Compound & Space group & Case & Functional & Mean atomic volume [Å^3/atom] \\
\hline
N5Nb2Ti3 & R-3m & P = 12 GPa & DFT-LDA & 9.3 \\